Computed values

Task: estimate the MGGAC result for Al4SeS3 (space group P1) (on the lattice of Ga4SeS3).
Answer: harmonic mean of the directional hole effective masses 0.607 mₑ

Q: What does HLE16 give for C13H10N4O5 (space group C2, monoclinic) (remark: doubtful)?
A: The harmonic mean of the directional hole effective masses is 5.604 mₑ.